Computed values

Within r2SCAN on HSE06 geometries, N_C–F_i in 4H-silicon carbide (4H polytype, charge +1, spin 1/2, on the quasi-cubic site of C, about Cs symmetry, nucleus: C with 4 Si at 1.87 to 1.91 Å, 2.55 Å from the atom with the most spin, mean of 2 alike) (remark: this charge is never the stable one; in a test radical the isotropic part was over 25% off the all-electron value) is found to have an A_iso(¹³C) of 27.9 MHz and a b(¹³C) (where A∥ = a + 2b) of 8.59 MHz.